Calculated properties

At the r²SCAN level, MgNbPd6 (P4/mmm) shows a nearest-neighbour bond length d(Nb–Pd) of 2.74 angstrom, a nearest-neighbour Pd–Pd distance of 2.74 angstrom and a nearest-neighbour bond length d(Mg–Pd) of 2.79 angstrom.
According to r2SCAN+U, Na2CaUCl8 (P2/m) has a U spin moment magnitude (with SOC) of 1.76 Bohr magnetons and a net spin moment with SOC of 1.89 μB per formula unit.
According to r2SCAN shifted to the HSE06 gap, HoB6O9(OH)3 (R3c) (remark: 4f levels left out) has a direct absorption onset at α = 1 μm⁻¹ of 8.51 eV, a computed offset of the absorption onset above the band gap of 0.54 eV, a direct absorption onset at α = 10 μm⁻¹ of 8.91 eV, a direct-transition absorption coefficient α(589 nm) of 0.00 per μm and an ideal solar cell efficiency for a 0.5 μm thick absorber with direct absorption only of 0.0 %.
At the r2SCAN+rVV10 shifted to the HSE06 gap level, C4H4Cl6Ga2N2 (P21/c) shows a direct absorption onset at α = 1 μm⁻¹ of 4.12 eV, a computed offset of the absorption onset above the band gap of 0.07 eV, a direct absorption onset at α = 10 μm⁻¹ of 4.43 eV, a direct-transition absorption coefficient α(589 nm) of 0.00 per μm and an ideal solar cell efficiency for a 0.5 μm thick absorber with direct absorption only of 0.0 %.